Calculated properties

r2SCAN+rVV10 run on Cd2Sn2As3P (C2) finished: net spin moment = 0.0 μB per atom
r2SCAN+rVV10 run on Rb₇Na₃Er₄(IO₃)F₂₁ (R3m) (remark: 4f moments left out) finished: net spin moment = 0.0 μB per atom
r²SCAN run on Mg₃WN₄ (Pmn2₁) finished: net spin moment = 0.0 μB per atom
r²SCAN run on Ca₂AgAuTi₄O₁₂ (P4₂/nmc) finished: net spin moment = 0.0 μB per atom
r2SCAN+rVV10 run on CsCuTe (P6₃/mmc) finished: net spin moment = 0.0 μB per atom
r²SCAN run on SrCeHf₂O₇ (Imma) finished: net spin moment = 0.0 μB per atom
r²SCAN run on Ti₃NbN₄ (I4/mmm) finished: net spin moment = 0.0 μB per atom
r2SCAN+rVV10 run on chlorine monofluoride (ClF) (I4mm) finished: net spin moment = 0.0 μB per atom
r²SCAN run on Ca₂Zr₃O₈ (C2/m) finished: net spin moment = 0.0 μB per atom
r2SCAN+rVV10 run on B₃ON₂F (Pnma) finished: net spin moment = 0.0 μB per atom
r²SCAN run on Li₂La₃Ga₂Ge₃O₅ (R3̄m) finished: net spin moment = 0.0 μB per atom
r²SCAN run on Ag₃Au₂In (C2/m) finished: net spin moment = 0.0 μB per atom
r²SCAN run on HoScNi (Pnma) (remark: 4f moments left out) finished: net spin moment = 0.0 μB per atom
r2SCAN+rVV10 run on ordered Cs₀.₅Li₀.₅BeI₃ (P1) finished: net spin moment = 0.0 μB per atom
r²SCAN run on delafossite YCuO2 (R-3m) finished: net spin moment = 0.0 μB per atom
HSE06 run on Y3O2NS (P63/mmc) finished: net spin moment = 0.0 μB per atom
HSE06 run on Rb₃CuTiS₄ (C222₁) finished: net spin moment = 0.0 μB per atom
r²SCAN run on Na₃Li₃ZnO₄ (P6₃mc) finished: net spin moment = 0.0 μB per atom
r²SCAN run on K₈Na₆Cu₃₀Au₁₅ (P4/mmm) finished: net spin moment = 0.0 μB per atom
r²SCAN run on Zn₃WN₄ (P4̄3m) finished: net spin moment = 0.0 μB per atom
r2SCAN+U run on titanium orthosilicate (TiSiO₄) (I4₁/amd) finished: net spin moment = 0.0 μB per atom
r²SCAN run on LaRu₂RhB₂ (Pmma) finished: net spin moment = 0.0 μB per atom
optB86b-vdW run on LiAgBi₂O₄ (Iba2) finished: net spin moment = 0.0 μB per atom
r2SCAN+U run on NiPtRh₂O₆ (R3) (remark: the magnetic order is undecided) finished: net spin moment = 0.0 μB per atom
r²SCAN run on Pd₅Ga₄O₁₆ (C2/m) finished: net spin moment = 0.0 μB per atom
rev-vdW-DF2 run on GeSb₄Se₄ (P3̄m1) finished: net spin moment = 0.0 μB per atom
r²SCAN run on Mg₄NiPt (I422) finished: net spin moment = 0.0 μB per atom
HSE06 run on Mg₂BeP₂ (P6₃/mmc) finished: net spin moment = 0.0 μB per atom
HSE06 run on Cu₂ZnHfTe₄ (P4̄2m) finished: net spin moment = 0.0 μB per atom
r²SCAN run on Ti4TaN3 (R-3m) finished: net spin moment = 0.0 μB per atom
r2SCAN+rVV10 run on Ba₂AgP (Fm3̄m) finished: net spin moment = 0.0 μB per atom
r²SCAN run on La₂Th₃BSb₃ (P6₃/mcm) finished: net spin moment = 0.0 μB per atom